Computed values

Within HSE06, HgTe in P6_3/mmc (at 2 gigapascals) (remark: doubtful: it relaxed to a cell whose proportions differ from the given one's by over 8%) is found to have an electronic DOS in a window of about ±0.2 eV centered on the Fermi energy of 0.311 states/eV per atom and a ⟨vF⟩ of 1.967 10⁵ m/s.

VCu7 in Fm-3m was studied in r2SCAN+rVV10, where its electronic DOS in a window of about ±0.2 eV centered on the Fermi energy equals 0.436 states/eV per atom, its spin polarization near the Fermi level equals -2.47 % and its max. atomic spin moment ms equals 2.254 Bohr magnetons.